r²SCAN+rVV10 gives KV3O8 (Pc) a magnetization M of 0.00 μB/atom.
HSE06 predicts that ordered Hf₀.₅Zr₀.₅OSe (P2₁, No. 4) has a calculated minimum direct band gap of 3.71 eV.
r2SCAN gives the (001) surface plane of Bi₁₁Ni₇CoZrEr₁₀ (P1, No. 1) (remark: on the first side of (001), C next to Co, H to Co and Er) a r2SCAN CH₄* dissociation barrier of 0.18 eV, a TS energy for CH₄ bond scission calculated with the r2SCAN meta-GGA of -0.02 eV and a DFT-r2SCAN energy of side-by-side CH₄ dissociation products of -0.53 eV.
r2SCAN predicts that ZrTaVIr3Sn2Bi (Cm) has a G of 66 GPa and a modulus of elasticity of 175 GPa.
r2SCAN predicts that the (001) surface plane of SnPd₅Sc (P4/mmm, No. 123) has a work function φ of 4.68 eV.
r2SCAN gives TiP₂O₇ (P2₁/c, No. 14) a volume of 12.9 Å3/atom.
r²SCAN+rVV10 gives HfSr₂Se₄ (Pbam, No. 55) a crystallographic density D_x of 5.70 g/cm3, a formation energy ΔE_cp relative to the most competing phases of 39 meV atom⁻¹ and a cohesive energy of the solid of 5.04 eV/atom.
r2SCAN predicts that the (103) surface of Ni2ZnSi (P4/mmm) (no spin) has a surface formation energy of 1.58 J m-2.
r²SCAN+rVV10 predicts that the (0001) surface of 2H-NbS2 (P63/mmc) has a work function φ of 6.28 eV.
r²SCAN+U predicts that Mo₂Ra₃O₉ (R-3c, No. 167) (remark: without LO-TO splitting) has a highest Γ-point phonon frequency of 837 cm-1.
HSE06 gives GdSnI8O23Cl (P1) a calculated minimum direct band gap of 3.93 eV.
In experiments on Mn4Si7 (P-4c2), the formation enthalpy is -73.7 kcal/mol (tetragonal, 298 K). HSE06 predicts that Mn₄Si₇ (P-4c2, No. 116) has an E_form of 0.09 eV/atom.